| crystal | symmetry | system | method | remark | Seebeck coefficient (1e+18 cm⁻³ doping, 600 K) [μV/K] | Seebeck coefficient (1e+19 cm⁻³ doping, 600 K) [μV/K] | Seebeck coefficient (1e+20 cm⁻³ doping, 600 K) [μV/K] | Seebeck coefficient (1e+21 cm⁻³ doping, 600 K) [μV/K] |
|---|---|---|---|---|---|---|---|---|
| CaGaN | P4/nmm | electrons | r²SCAN + SOC | The undoped crystal's own electrons and holes change the coefficient by 10 μV/K or more up to 10²¹ per cm³ at 300 K, up to 10²¹ at 600 K and up to 10²¹ at 900 K, and the second set's often at heavier doping and lower temperature too. Those values hang on the overlap, and on giving electrons and holes the same relaxation time. r2SCAN can close a real gap. HSE06 gives these bands no gap | -11 | -11 | -11 | -10 |